DFT results

| Compound | Space group | Functional | Remark | Result |
|---|---|---|---|---|
| intermetallic Zr$_4$InAl | #12 | r²SCAN | - | stiffness coefficient c$_{11}$ 170 GPa; stiffness coefficient c$_{12}$ 65.4 GPa; stiffness coefficient c$_{13}$ 54.9 GPa; stiffness coefficient c$_{22}$ 169 GPa; stiffness coefficient c$_{23}$ 78.0 GPa; stiffness coefficient c$_{33}$ 178 GPa |
| NbOBr2 | C2 | r2SCAN+rVV10 | - | modulus of elasticity in shear 23.2 GPa; modulus of elasticity 56.3 GPa; Poisson's ratio ν 0.21; density ρ 4.89 g cm⁻³; incompressibility K 24.1 GPa; universal anisotropy factor A$_U$ 3.5 |
| CaCuAl | P-62m | r²SCAN | - | average atomic basin volume of calcium from Bader analysis 14.0 Å³; average atomic basin volume of copper from Bader analysis 25.6 Å³; average atomic basin volume of aluminum from Bader analysis 19.7 Å³ |
| manganous sulfate (MnSO$_4$) | #63 | r2SCAN+U | - | stiffness coefficient c$_{11}$ 175 GPa; stiffness coefficient c$_{12}$ 48.6 GPa; stiffness coefficient c$_{13}$ 61.7 GPa; stiffness coefficient c$_{22}$ 98.4 GPa; stiffness coefficient c$_{23}$ 34.4 GPa; stiffness coefficient c$_{33}$ 90.5 GPa |
| B$_2$BaO$_6$Pt | #148 | r²SCAN | - | compression modulus 120 GPa |
| Ba2Mn2TiSi2O9(PO4) | P-1 | r2SCAN+U | - | E$_{VBM}$ − E$_{VBM}$(opposite spin) 0.00 eV; CBM offset between the two spin channels 2.18 eV |
| Fr$_2$I$_6$KSb | #225 | r2SCAN+rVV10 | - | atomic volume 49.0 Å3/atom |
| Dy4B4O11F2 | C2/c | r2SCAN shifted to the HSE06 gap | 4f levels left out | photon energy hν at the 1 per micron onset of direct absorption 7.45 eV; computed offset of the absorption onset above the band gap 0.16 eV; photon energy hν at the 10 per micron onset of direct absorption 7.93 eV; α$_{direct}$ at λ = 589 nm 0.00 per μm; ideal PCE at 0.5 μm absorber thickness (direct transitions only) 0.0 % |